Formula; Space group; System; Functional; Result
PbHg3Sn4Se2Te6; Pm; -; DFT (PBEsol); density of states within about 0.4 eV of the Fermi level 0.328 states/eV per atom
Ni3CoSi4; Pmc2_1; -4.5% (001) biaxial strain; DFT (PBEsol); "density of states within about 0.4 eV of the Fermi level 0.290 states/eV per atom; energy relative to the unstrained cell 44.28 meV/atom; mean in-plane stress, positive in tension -13.36 GPa"
Ga3Co8Fe4Si; Pm-3m; -; MS1; "density of states within about 0.4 eV of the Fermi level 0.273 states/eV per atom; spin polarisation near the Fermi level 52.60 %; largest spin moment on one atom 2.893 μB"
Cd12Mo; Im-3; -; AM05; density of states within about 0.4 eV of the Fermi level 0.445 states/eV per atom
Ag2MgTeSe4; Imma; Imma ordered phase, 62% dissimilar pairs; HSE06 hybrid DFT; density of states within about 0.4 eV of the Fermi level 0.300 states/eV per atom
HgSn4PbSe6; P2/m; -; HSE06 hybrid DFT; density of states within about 0.4 eV of the Fermi level 0.139 states/eV per atom
CoU2S5; C2/c; +4.5% (001) biaxial strain; PBEsol+SOC; "density of states within about 0.4 eV of the Fermi level 1.400 states/eV per atom; largest spin moment on one atom 1.367 μB; largest orbital moment on one atom, in size 1.680 μB"
Zr3HfP4; P3m1; -; DFT (PBEsol); "density of states within about 0.4 eV of the Fermi level 0.290 states/eV per atom; energy relative to the P-3m1 order -0.830 meV/atom"